DFT results

With r²SCAN+rVV10, we obtain for PrCrThN₃ (#44) (remark: 4f moments left out) a magnetic moment of 0.00 Bohr magnetons per atom.

Calculations on tau-boride Ti₃Co₂₀B₆ (compare: mixture) with PBEsol yield a GGA-PBEsol atomic volume of 9.57 Å³ per atom, a formation energy calculated with the PBEsol functional of -0.391 eV per atom and a PBEsol max. site moment of 1.02 μB.

Calculations on the (111) LiLaBi₂ surface (#129) with r²SCAN+rVV10 yield a WF of 3.56 eV.

With r2SCAN, we obtain for Sc₂Mg₂C (#166) a volume of 20.1 Å³ per atom.

Calculations on ordered Sc₁.₅In₀.₅N (#194) with r²SCAN+rVV10 yield a volume of 15.0 Å³ per atom.

Calculations on Sr₃SbBO₃ (#194) with r2SCAN yield a magnetic moment of 0.00 Bohr magnetons per atom.

Calculations on the (100) CaMn₃(P₂O₇)₂ surface (#14) with r²SCAN+U yield a surface energy σ of 0.87 J/m².

With r2SCAN, we obtain for Zr₃ZnGa₃ (#63) a G-modulus of 71 GPa and a Young's modulus of elasticity of 178 GPa.

With r2SCAN, we obtain for the (110) CaZrGeO₅ surface (#2) an adsorption energy for NH₃ bound to a cationic metal or metalloid centre of -1.18 eV.

Calculations on MoSb₂O₄(TeO₃)₂ (#15) with r²SCAN+rVV10 yield a density ρ of 5.56 g/cm³, an E_compound − E_competing phases of 41 meV per atom and an atomization energy per atom of 4.49 eV per atom.

Calculations on BaCuSb₂ (#63) with r²SCAN+rVV10 yield a G-modulus of 24 GPa and a Young's modulus of elasticity of 62 GPa.

With r2SCAN, we obtain for a neutral oxygen vacancy defect in Y₂FeCrO₆ (#14) a total magnetic moment difference (cell with one vacancy minus perfect cell) of -2 μB.